First-principles data

crystal  space group  system  method  directionally averaged lattice thermal conductivity κ_l at 300 K from the phonon BTE with PBEsol force constants [W/(m K)]  lattice thermal conductivity along the least conductive direction at 300 K (BTE, PBEsol) [W/(m K)]  PBEsol-BTE phonon thermal conductivity anisotropy factor (maximum/minimum) at T = 300 K  PBEsol-BTE average phonon linewidth normalized by frequency at 300 K [%]  ratio of off-diagonal to total phonon thermal conductivity at 300 K in a PBEsol BTE calculation [%]
tetragonal ordered Hg0.5Zn0.5Te  I-42d, no. 122  temperature: 300  Boltzmann equation in PBEsol  1.62  1.57  1.10  3.13  4.66
CdAl4Sb4S  R3m  temperature: 300  Boltzmann equation in PBEsol  11.03  8.31  1.49  0.76  0.69